* clean In0.5Ga0.5As(110), surface As atom (bonded to H, 2 Ga and In; 0.6 Å below the adsorbate-free surface's top heavy atom) beside reacted HCl (split into Cl (on In) and H (on As)), areal coverage of 0.69 per square nanometer: PBEsol ΔSCF on r²SCAN+rVV10 geometries (remark: its lab check passed, but had no case like this; the alloy is an ordered stand-in; its calibration, in a metal, may not carry over; other products may be lower) core-level As 3d5/2 binding energy (from the vacuum level of the adsorbate-free surface, calibrated to one measured line) 46.21 eV
* clean InAs(110), surface As atom (bonded to 3 In, and to Hf of the adsorbate; 0.4 Å below the adsorbate-free surface's top heavy atom) beside the adsorbed product of the step HfCl4 → HfCl3* + Cl*, areal coverage of 0.64 per square nanometer: HSE06 ΔSCF on r²SCAN+rVV10 geometries (remark: its lab check passed, but had no case like this; its calibration, in a metal, may not carry over; the product may have lower forms) core-level As 3d5/2 binding energy (from the vacuum level of the adsorbate-free surface, calibrated to one measured line) 45.66 eV